Computed values

When rock-salt GaN (Fm-3m) (-4.5% biaxial strain in the (001) plane) is calculated with HSE06@PBE (remark: doubtful: the step to a band edge, which was taken from another method's bands, may not hold here), the computed energy band gap is 1.36 eV. In the lab, unstrained GaN (hexagonal) shows a band gap of 3.4 eV (298 K, direct, approximate).
We ran B3LYP on CeO3Sr (P3m1, trigonal) (+2.4% biaxial (0001) strain at constant perpendicular cell length) and found that its computed energy band gap is 3.50 eV.
We ran DFT (LDA) on CNNbZr (P4/mmm, tetragonal) (uniaxial [100] strain of -1.5%, laterally clamped) and found that its computed energy band gap is 0.00 eV.
When Ti5Nb2N7 (C2/m) (+2.25% biaxial strain in the (010) plane) is calculated with DFT-PBE, the computed energy band gap is 0.00 eV.
When ordered AlAs0.875Sb0.125 (Pm, monoclinic) (ε_[010] = +2.4%, uniaxial) is calculated with HSEsol, the computed energy band gap is 1.84 eV.
We ran DFT-HSE06 on O4TaTi (P-421m, tetragonal) ((001) in-plane biaxial strain of -2.25%) and found that its computed energy band gap is 1.84 eV.
We ran DFT-PBE on rock-salt LaP (Fm-3m) (+1.5% biaxial strain in the (001) plane) and found that its computed energy band gap is 0.00 eV.
We ran DFT-PBE on Hf2ZrTiO8 (P-4m2) (at 3 GPa) and found that its computed energy band gap is 2.31 eV.